NiAl in Pm-3m, Re on Ni's site / RPBE (remark: not checked against measurements) / relative formation energy of Re (most stable site = 0) under extreme Ni-rich conditions, at which a native defect forms at no energy cost: 0.00 eV / relative formation energy of Re (most stable site = 0) under extreme Al-rich conditions, at which a native defect forms at no energy cost: 0.00 eV / formation energy above that of the most favorable Re site, for chemical potentials at the middle of their allowed range: 0.00 eV
amorphous InGaZnO4 (cooled at 270 K/ps), In atom (bonded to 6 O; 3.20 Å from the defect) at an O vacancy holding one H (charge +1; as H on metal; the missing O was bonded to 1 In and 2 Zn; nearest metals Zn at 1.8 Å, In at 2.2 Å, Zn at 2.3 Å, In at 2.8 Å and Ga at 3.1 Å) / HSE06 on r2SCAN geometries (remark: such values missed their lab check, which had only other elements; a learned potential made the glass; includes a lasting rearrangement of the glass) / C_Q (e²qQ/h) of ¹¹⁵In: -116 MHz
a 5-atom Ag cluster on Ag(111), unreacted with the surface / RPBE (remark: the same calculation in r2SCAN+rVV10 missed its lab check) / energy of the heaped or upright form less the flat-lying form: 0.11 eV
amorphous indium zinc oxide with an atomic In:Zn ratio of 1:1, In atom (bonded to 5 O at 2.04 to 2.23 Å), melt-quench model no. 1, without defects / DFT (r2SCAN) (remark: such values missed their lab check, which had only other elements; a learned potential made the glass) / C_Q (e²qQ/h) of ¹¹⁵In: -216 MHz / EFG asymmetry parameter η: 0.70
polar orthorhombic (Pca21) Hf₀.₅Zr₀.₅O₂ with Y on 12.5% of the cation sites and Ta on 12.5% of the cation sites, σ = 0, single SQS configuration, Hf₁₂Zr₁₂Y₄Ta₄O₆₄ / DFT (PBEsol) (remark: not checked against measurements) / mean optical dielectric constant: 5.33
α-Al₂O₃, complex of a nitrogen dopant on an oxygen site and a carbon dopant on an aluminum site, q = -2, point group C1 / RPBE at r2SCAN's lattice / bond length r(C–N) in the defect centre: 1.236 angstrom
HCl on p(2×1)-O/W(110), 0.5 ML O in threefold hollows, intact molecule, surface coverage 0.88 nm^-2 / r2SCAN+rVV10 (remark: at best metastable, as a reacted form is lower in r2SCAN+rVV10) / net QTAIM charge of the adsorbate: 0.02 e / ΔΦ: -0.10 eV
gaseous RuBr3, name: ruthenium tribromide / CCSD(T)//ωB97X-D3(BJ) (remark: not checked against measurements) / ionisation energy (vertical): 9.13 eV / EA_v: 3.17 eV / adiabatic electron affinity (AEA): 3.86 eV / VDE (anion): 4.14 eV
adsorbate-free Si(001)-(2x1), band of the antisymmetric Ge-H stretch of GeH2 bonded to Ge and Si (one mode per cell) at the reacting site after the step Ge2H6(g) → Ge2H5* + H* (at neighbouring atoms of two dimers in one row (bare Si and bare Si)), A_cell = 2.4 nm² / r2SCAN+rVV10 (remark: the product may have lower forms) / average bond length for the stretching mode: 1.528 angstrom / bond-projected interatomic force constant in Cartesian coordinates: 16.0 eV/Å²
beta-Si₃N₄, phosphorus dopant on a silicon site, charge -2, spin 1/2, about C1 symmetry, nucleus: Si with 4 N at 1.72 to 1.75 Å, 2.59 Å from the atom with the most spin / DD-PBE0 on HSE06 geometries (remark: this charge is never the stable one; the isotropic part lacks core polarization) / isotropic ²⁹Si hyperfine parameter A_iso: -13.1 MHz / A_dip(²⁹Si) (A∥ = A_iso + 2A_dip): -2.09 MHz
amorphous In-Ga-Zn oxide (In:Ga:Zn = 4:2:3), Zn atom (bonded to 3 O; 3.77 Å from the defect) at interstitial H (charge -1; as H on metal; nearest metals Zn at 1.6 Å, Zn at 2.0 Å, Ga at 2.5 Å, In at 3.2 Å and In at 3.2 Å) / HSE06 on r2SCAN geometries (remark: such values missed their lab check; a learned potential made the glass; usually not the lowest form at this charge) / ⁶⁷Zn C_Q: 52.1 MHz
aqueous cleavage of the Si-Si bond of SiH-Si across the dimer of a nine-atom cage cut from Si(100) and capped with H (a cluster model of silicon) by HF, 3 additional explicit water molecules, 1 M etchant, direct pathway without adduct formation / ωB97M-V/SMD//B3LYP-D4 (remark: this method missed its lab check) / Gibbs free energy of the reactant complex relative to the separated reactants at 25 °C: 27.4 kJ mol⁻¹ / ΔG of the intermediate vs. separated reactants (bond broken, new group bound to the center, 25 °C): 86.8 kJ mol⁻¹ / G(product complex) − G(separated reactants) at 25 °C: -46.4 kJ mol⁻¹
Pca21 La:HfO₂ (6.25% La on the cation sublattice, 1.56% compensating V_O on the O sublattice, dopants filling adjacent (001) cation planes in sequence), stress-free Hf₃₀La₂O₆₃ supercell, uniform ferroelectric switching through the tetragonal phase / DFT (LDA) (remark: not checked against measurements; the tetragonal structure is distorted) / ΔE_sw (switching barrier): 67.9 meV per formula unit / relative energy of the reversed state (initial state = 0, dopants not redistributed): 43.2 meV per formula unit / ½ΔP on switching, c-axis component: 53.0 μC cm⁻²
SiHBr3 adsorbed on Mo(110) / r2SCAN+rVV10//rev-vdW-DF2 (remark: the same calculation in rev-vdW-DF2 missed its lab check; some starts fell apart, so it may be short-lived) / binding energy to the surface (negative if bound): -1.08 eV / ΔE_f (vs. HBr(g), SiH₄(g), H₂(g)): -3.48 eV
Rh(C₂H₅)F₃* → Rh(C₂H₅)F₂* + F* on Al/Rh-terminated RhAl(110) / r2SCAN+rVV10//rev-vdW-DF2 (remark: this method puts whole depositions too far uphill) / ΔE_rxn (species adsorbed separately): -0.11 eV
amorphous mixed oxide of indium, gallium and zinc in the atomic proportions 1:3:2, Ga atom (bonded to 4 O; 3.12 Å from the defect) at an O vacancy holding one H (charge +1; as H on metal; the missing O was bonded to 1 In and 2 Ga; nearest metals Ga at 1.8 Å, In at 2.1 Å, Ga at 2.8 Å, Ga at 3.2 Å and Ga at 3.2 Å) / DFT (r2SCAN) (remark: such values missed their lab check; a learned potential made the glass) / NQCC C_Q for Ga-71: 17.3 MHz / EFG asymmetry parameter η: 0.29
the reaction cyclo[CH(SiCl)CHCHCHCH]* → (Cp)* + SiCl* on Co/Si-terminated CoSi(100) / optB88-vdW//rev-vdW-DF2 (remark: the same calculation in rev-vdW-DF2 missed its lab check) / forward activation barrier from the adsorbed reactant: 0.74 eV
A-La₂O₃, oxygen self-interstitial, charge +1, spin 1/2, about Ci symmetry, nucleus: O with 4 La at 2.38 to 2.41 Å and 1 O at 2.60 Å, 2.6 Å from the atom with the most spin, mean of 2 alike / hybrid DFT (HSE06) (remark: this charge is never the stable one) / smallest-magnitude principal value of the ¹⁷O hyperfine tensor: 0.92 MHz / ¹⁷O A-tensor eigenvalue of intermediate magnitude: 1.04 MHz / ¹⁷O HFC principal value A_ii (greatest in magnitude): -15.6 MHz / core-polarization contribution to the ¹⁷O isotropic hyperfine coupling constant: 4.51 MHz
TiN(100) (clean surface), reaction Ru(PhEt)(Et-chd) → Ru(PhEt)* + Et-chd* (Ru(PhEt)(Et-chd) = (1-ethyl-1,4-cyclohexadiene)(ethylbenzene)ruthenium) at a full inhibitor layer of butanethiol (bound by BuSH → C4H9S* + ½ H2; 5.6 per nm²), in-plane cell area 1.78 nm², pressure of the gas 10 Pa / transition-state theory on rev-vdW-DF2//r2SCAN+rVV10 (remark: not checked against measurements; from a constrained structure, not a true saddle; its electronic state is in doubt; the final products' energy is unknown; the inhibitors move aside, over an unknown barrier; the reference layer relaxed to a lower form; with estimated vibrations) / log10 of the net rate per site in s⁻¹ at 150 °C, ignoring competing reactions: -102.0 / log10 of the net rate per site in s⁻¹ at 250 °C, ignoring competing reactions: -82.8 / log10 of the net rate per site in s⁻¹ at 350 °C, ignoring competing reactions: -69.7
tetragonal (P42/nmc) phase of HfO₂ doped with Gd on 12.5% of cation sites, with 3.12% of the O sites vacant for charge compensation, polar-phase (001) in-plane lattice, ε_∥ = 0%, this phase in its lowest-energy epitaxial orientation, single quasirandom Hf₂₈Gd₄O₆₂ supercell / DFT (LDA) (remark: not checked against measurements; the tetragonal cell is distorted, and is tetragonal only on average) / pseudocubic lattice parameter, shortest axis: 5.024 angstrom / middle pseudocubic lattice parameter: 5.059 angstrom / longest edge of the pseudocubic cell: 5.198 angstrom
H abstraction from Ru(acac)3* by the Ru(0001) surface to form Ru(CH₃C(O)CHC(CH₂)O)(acac)2* and H*, acac: acetylacetonate / RPBE//rev-vdW-DF2 (remark: this method puts whole depositions too far uphill; an adsorbed state has a lower form, perhaps behind a barrier; close to its periodic image, so may depend on the cell's size) / ΔE_rxn (species adsorbed separately): -0.43 eV
CF₂CN⁻ formation through loss of neutral CF₃ in DEA to gaseous C₂F₅CN, parent molecule: pentafluoropropionitrile / B2GP-PLYP-D3(BJ)//ωB97X-D3(BJ) (remark: not checked against measurements) / 0 K thermochemical threshold energy: 1.70 eV
cubic diamond (C), substitutional selenium dopant, most stable configuration of each charge state / hybrid DFT (HSE06) (remark: it may have changed its form) / change in defect formation energy at +1% strain under uniaxial stress along [110] for charge state +1, most favorable orientation, Fermi level at the VBM: -402 meV
anatase TiO₂ in I4₁/amd, cobalt dopant on a titanium site, most stable configuration of each charge state / hybrid DFT (HSE06) (remark: not checked against measurements) / relaxation volume (charge state -1, electron reservoir at the VBM): 0.7 Å3 / V_rel (q = -1, E_F = CBM): 0.9 Å3